According to RPBE ΔSCF on r2SCAN+rVV10 geometries, a surface W atom (bonded to 10 W, and to Zn of the adsorbate; level with the adsorbate-free surface's top heavy atom; one of 4 alike) beside the adsorbed product of the step ZnEt* → Zn* + Et* (earlier: ZnEt2 dissociates at its bond to Et) on uncovered (110) face of tungsten (coverage = 0.88/nm2) (remark: its lab check passed, but had no case like this; the product may have lower forms) has a W 4f7/2 BE (vs. EF, one-point calibration to experiment) of 31.02 eV and a XPS chemical shift of W 4f7/2 from the substrate component of -0.37 eV.